First-principles data

Calculations on gaseous MoF (name: molybdenum monofluoride) with ωB97M-V//ωB97X-D3(BJ) yield a Mo 5s contribution to the orbital from which the electron is removed in vertical ionisation of 62 %, a Mo 4d contribution to the orbital from which the electron is removed in vertical ionisation of 30 %, a share of the vertical-ionization hole orbital not accounted for by the isolated atoms' occupied shells of 6 % and a r$_{rms}$ of the orbital vacated on vertical ionisation of 1.7 Å. Calculations on gaseous MoMe(CO) (name: carbonyl(methyl)molybdenum) with ωB97M-V//ωB97X-D3(BJ) yield a Mo 5s contribution to the orbital from which the electron is removed in vertical ionisation of 43 %, a Mo 4d contribution to the orbital from which the electron is removed in vertical ionisation of 32 %, a C 2p contribution to the orbital from which the electron is removed in vertical ionisation of 20 % and a r$_{rms}$ of the orbital vacated on vertical ionisation of 1.7 Å. With ωB97M-V//ωB97X-D3(BJ), we obtain for gaseous Mo(NtBu)F (name: (tert-butylimido)fluoromolybdenum) a Mo 5s contribution to the orbital from which the electron is removed in vertical ionisation of 49 %, a Mo 4d contribution to the orbital from which the electron is removed in vertical ionisation of 38 %, a N 2p contribution to the orbital from which the electron is removed in vertical ionisation of 4 %, a share of the vertical-ionization hole orbital not accounted for by the isolated atoms' occupied shells of 5 % and a r$_{rms}$ of the orbital vacated on vertical ionisation of 1.7 Å. Calculations on gaseous MoO(OMe) (name: methoxooxomolybdenum) with ωB97M-V//ωB97X-D3(BJ) yield a Mo 5s contribution to the orbital from which the electron is removed in vertical ionisation of 49 %, a Mo 4d contribution to the orbital from which the electron is removed in vertical ionisation of 29 %, an O 2p contribution to the orbital from which the electron is removed in vertical ionisation of 15 %, a share of the vertical-ionization hole orbital not accounted for by the isolated atoms' occupied shells of 7 % and a r$_{rms}$ of the orbital vacated on vertical ionisation of 1.7 Å. Calculations on gaseous MoCl(NMe2) (name: chloro(dimethylamido)molybdenum) with ωB97M-V//ωB97X-D3(BJ) yield a Mo 5s contribution to the orbital from which the electron is removed in vertical ionisation of 40 %, a Mo 4d contribution to the orbital from which the electron is removed in vertical ionisation of 40 %, a N 2p contribution to the orbital from which the electron is removed in vertical ionisation of 10 %, a share of the vertical-ionization hole orbital not accounted for by the isolated atoms' occupied shells of 6 % and a r$_{rms}$ of the orbital vacated on vertical ionisation of 1.7 Å. With ωB97M-V//ωB97X-D3(BJ), we obtain for gaseous MoH (name: molybdenum monohydride) a Mo 5s contribution to the orbital from which the electron is removed in vertical ionisation of 62 %, a Mo 4d contribution to the orbital from which the electron is removed in vertical ionisation of 31 %, a H 1s contribution to the orbital from which the electron is removed in vertical ionisation of 4 % and a r$_{rms}$ of the orbital vacated on vertical ionisation of 1.8 Å.